Simulation summary

Calculations on the reaction GeH3Cl(g) → GeH3* + Cl* (dissociative adsorption; the two halves go to facing atoms of two dimer rows) at whichever two nearby dimer atoms give the lowest path (bare Si and bare Si) on clean Si(001)-2×1 (2.36 nm² cell) with r2SCAN+rVV10 yield a change in the pre-reaction adsorption energy on including ZPE of 0.02 eV.